Computed values

lithium tetrafluoronickelate(II) (Imma, no. 74) by r2SCAN+U → electron density-of-states effective mass 14 m_e, effective DOS N_c (T = 300 K) 1.3e+21 cm^-3, spacing of the two lowest conduction bands in the spin channel of the CBM 0.00 eV, effective hole mass 24 m_e, m_h* (DOS) 18 m_e, effective DOS N_v (T = 300 K) 2e+21 cm^-3
K3Br2Cl (P-3m1, no. 164) by r2SCAN+rVV10 → volume per atom 33.4 A^3/atom
Ir5GaAl4 (P4/mmm, no. 123) by r2SCAN → Ir 5d orbital occupancy per atom 8.2, centroid of the occupied Ir 5d PDOS (E_F = 0) -4.21 eV, Ga 4s orbital occupancy per atom 1.0, centroid of the occupied Ga 4s PDOS (E_F = 0) -9.29 eV, Ga 4p orbital occupancy per atom 2.2, centroid of the occupied Ga 4p PDOS (E_F = 0) -5.96 eV
YPaV2O8 (I-4m2, no. 119) by HSE06 → calculated direct band gap 1.57 eV, calculated band gap in the presence of spin-orbit coupling 1.47 eV
Lu5Ru2O12 (C2/m, no. 12) by r2SCAN → C44 66.4 GPa, C55 85.5 GPa, C66 65.9 GPa, C15 7.3 GPa, C25 1.4 GPa, C35 -12.6 GPa
Sr2Pd6ZnB (R-3m, no. 166) by r2SCAN → volume-normalized absorption cross section of a small nanosphere in water (400–700 nm) 18 μm²/μm³, volume-normalized absorption cross section of a small nanosphere in water (700–1350 nm) 5.2 μm²/μm³
Ca2Ge7O16 (P-4b2, no. 117) by r2SCAN → average Bader volume of Ca 12.0 Å^3, average Bader volume of Ge 7.0 Å^3, average Bader volume of O 14.1 Å^3
MgRhGa (I4mm) by r2SCAN → Rh 4d orbital occupancy per atom 8.6, centroid of the occupied Rh 4d PDOS (E_F = 0) -2.66 eV, Ga 4s orbital occupancy per atom 1.3, centroid of the occupied Ga 4s PDOS (E_F = 0) -6.89 eV, Ga 4p orbital occupancy per atom 2.5, centroid of the occupied Ga 4p PDOS (E_F = 0) -3.49 eV
Ca4GeI4 (C2/m, no. 12) by r2SCAN+SOC → spin-orbit-induced spin splitting in the valence band 0.00 meV, valence-band spin-splitting coefficient α 0.00 eV Å, conduction band spin-splitting energy 0.00 meV, spin-splitting coefficient α_CB 0.00 eV Å
potassium hexafluoroiridate(V) (R-3, no. 148) by r2SCAN → average K Bader charge 0.93 e, average Ir Bader charge 2.51 e, average F Bader charge -0.57 e
CaAu4Zn2 (I4/mmm, no. 139) by r2SCAN → EFG tensor eigenvalue V_zz for Ca 0.66 ×10²¹ V/m², Ca-site field-gradient asymmetry parameter 0.00, Ca quadrupolar coupling magnitude 0.647 MHz, position of the highest-frequency peak in the calcium NQR spectrum 0.139 MHz, EFG tensor eigenvalue V_zz for Zn -0.18 ×10²¹ V/m², Zn-site field-gradient asymmetry parameter 0.00
Na4AgBr5 (Immm, no. 71) by r2SCAN+rVV10 shifted to the HSE06 gap → direct optical absorption onset E_onset at 1 μm⁻¹ 5.00 eV, calculated absorption onset energy minus bandgap 1.24 eV, direct optical absorption onset E_onset at 10 μm⁻¹ 5.15 eV, direct optical absorption coefficient α at λ = 589 nm 0.00 per μm, ideal solar conversion efficiency of a 0.5 micron thick PV cell without phonon-assisted absorption 0.0 %
Rb2BaZn3F12 (R-3m) by r2SCAN → average Bader volume of Rb 27.2 Å^3, average Bader volume of Ba 22.2 Å^3, average Bader volume of Zn 7.6 Å^3, average Bader volume of F 14.9 Å^3
TlBiIn2I6 (R3, no. 146) by r2SCAN+rVV10 → d_NN(Bi–I) 3.08 Å, d_NN(Tl–I) 3.36 Å, d_NN(In–I) 3.45 Å
Hf2Ru3Al (P4/mmm) by r2SCAN → ε_2 at 3 eV excluding the intraband (Drude) term 18, ε_2 at 5 eV excluding the intraband (Drude) term 13
Ba3Sn2 (P4_32_12, no. 96) by r2SCAN → effective mass of electrons 1.40 m_e
Sc8C3O (R-3m) by r2SCAN → R(450 nm) 28 %, R(550 nm) 31 %, R(633 nm) 44 %, R(650 nm) 45 %
GdUH2I4 (P-6m2, no. 187) by r2SCAN+rVV10 → electron density-of-states effective mass 1.1 m_e, effective DOS N_c (T = 300 K) 3e+19 cm^-3, spacing of the two lowest conduction bands in the spin channel of the CBM 0.07 eV, ΔE from CBM to opposite-spin CBM 0.14 eV, effective hole mass 9.1 m_e, m_h* (DOS) 4.9 m_e
Cd2PCl (I-42d, no. 122) by r2SCAN+SOC → r²SCAN energy gap with spin-orbit interaction 1.48 eV
RbAg3HfS4 (P-43m) by r2SCAN+rVV10 (remark: elastically unstable) → C11 56.5 GPa, C12 26.5 GPa, C44 -2.4 GPa
BaHf4Se8 (R-3m, no. 166) by r2SCAN+rVV10 → volume-normalized absorption cross section of a small nanosphere in water (400–700 nm) 12 μm²/μm³, volume-normalized absorption cross section of a small nanosphere in water (700–1350 nm) 12 μm²/μm³
YAg7Al5 (Imm2, no. 44) by r2SCAN → formation energy from the elements -0.21 eV/atom
Ba4Nd2Cd3Se10 (Cmc2_1, no. 36) by r2SCAN+rVV10 → effective mass of holes in the b direction 0.42 m_e, m_h* (∥ a) 1.8 m_e, c-axis hole mass m_h,c 15 m_e
FePt5Sb (P4/mmm) by r2SCAN → EFG tensor eigenvalue V_zz for Fe 1.30 ×10²¹ V/m², Fe-site field-gradient asymmetry parameter 0.00, EFG tensor eigenvalue V_zz for Sb -5.06 ×10²¹ V/m², Sb-site field-gradient asymmetry parameter 0.00, Sb quadrupolar coupling magnitude 66.5 MHz, position of the highest-frequency peak in the antimony NQR spectrum 19.9 MHz